First-principles data

Compound  System  Functional  Remark  Result
unsupported (110) nanosheet comprising 8 cationic layers of m-Hf₀.₅Zr₀.₅O₂ (P21/c)  Hf and Zr in alternate planes, with 3 NH3 taken up on each face per 38 Å² cell  r2SCAN+rVV10  the same calculation in HSE06 missed its lab check; some molecules are loosely bound and turn easily; sensitive to the arrangement of H; the k-mesh can miss a band edge  ionisation potential from the bulk valence band maximum at the higher-vacuum-level face 5.54 eV; IE from the bulk valence band edge (lower-E_vac face) 5.49 eV
unsupported (-101) nanosheet comprising 8 cationic layers of m-HfO₂ (P21/c)  with 3 H2O taken up on each face per 35 Å² cell  one-shot HSE06 on r2SCAN+rVV10 orbitals and geometries  not checked against measurements; sensitive to the arrangement of H; the k-mesh can miss a band edge  ionization energy averaged over both surfaces 7.08 eV; mean electron affinity of the two faces 1.18 eV
unsupported (10-10)-oriented slab of 5 cation layers from the P-3m1 hexagonal polymorph of La₂O₃  indexed on a 3.9 × 3.9 × 6.1 Å cell, bare  r2SCAN+rVV10  not checked against measurements; the k-mesh can miss a band edge  ionization potential (IP) at the face with the higher vacuum level 4.96 eV; IE (lower-E_vac face) 4.93 eV; electron affinity referenced to the higher of the slab's two vacuum levels 1.67 eV; electron affinity relative to the lower of the film's two vacuum levels 1.64 eV; calculated band gap Eg (counting any surface states) 3.29 eV